Simulation summary

| formula | symmetry | system | theory | result | expt. |
|---|---|---|---|---|---|
| trigonal SiSn | P3m1 | - | DFT-r2SCAN | unit-cell parameter a 4.248 angstrom; c-axis lattice parameter 34.78 angstrom; ρ<sub>calc</sub> 4.484 g/cm^3; average distance from each atom to its closest neighbor 2.601 angstrom; d<sub>min</sub>(Sn–any atom) 2.599 angstrom | - |
| orthorhombic ScGe<sub>2</sub> | Cmcm | -2.4% (001) biaxial strain | DFT-r2SCAN | unit-cell parameter a 3.768 angstrom; cell length b 14.72 angstrom; c-axis lattice parameter 3.841 angstrom; ρ<sub>calc</sub> 5.931 g/cm^3; average distance from each atom to its closest neighbor 2.670 angstrom; shortest center-to-vertex distance in the Sc coordination polyhedron 2.772 angstrom | - |
| rhombohedral CdGa<sub>4</sub>As<sub>4</sub>Se | R3m | - | DFT-r2SCAN | unit-cell parameter a 4.043 angstrom; c-axis lattice parameter 50.44 angstrom; ρ<sub>calc</sub> 5.371 g/cm^3; average distance from each atom to its closest neighbor 2.470 angstrom | - |
| cubic Hf<sub>2</sub>SiGe | Fm-3m | at p = 12 GPa | DFT-r2SCAN | unit-cell parameter a 6.426 angstrom; ρ<sub>calc</sub> 11.46 g/cm^3; average distance from each atom to its closest neighbor 2.783 angstrom; mean bond length between the Hf site and its 8 nearest neighbours 2.783 angstrom | - |
| monoclinic Ag<sub>10</sub>AlCd | C2/m | -2.25% (010) biaxial strain | DFT-r2SCAN | unit-cell parameter a 9.445 angstrom; cell length b 9.007 angstrom; c-axis lattice parameter 4.885 angstrom; ρ<sub>calc</sub> 9.904 g/cm^3; average distance from each atom to its closest neighbor 2.824 angstrom; shortest center-to-vertex distance in the Cd coordination polyhedron 2.887 angstrom | - |
| wurtzite BeSe | - | - | DFT-HSE06 | unit-cell parameter a 3.627 angstrom; c-axis lattice parameter 5.980 angstrom; ρ<sub>calc</sub> 4.288 g/cm^3; average distance from each atom to its closest neighbor 2.226 angstrom | BeSe (sphalerite, F-43m): density = 4.315 g/cm³ |
| cubic Y<sub>4</sub>P<sub>3</sub>Bi | Pm-3m | - | DFT-r2SCAN | unit-cell parameter a 5.858 angstrom; ρ<sub>calc</sub> 5.431 g/cm^3; average distance from each atom to its closest neighbor 2.929 angstrom; shortest center-to-vertex distance in the Bi coordination polyhedron 2.929 angstrom; longest Bi bond length in the first coordination shell 2.929 angstrom | - |
| trigonal Ce<sub>2</sub>NOCl | P3m1 | P3m1 chemical order, 100% hetero-pairs | DFT-PBEsol | unit-cell parameter a 3.924 angstrom; c-axis lattice parameter 6.987 angstrom; ρ<sub>calc</sub> 6.162 g/cm^3; average distance from each atom to its closest neighbor 2.442 angstrom | - |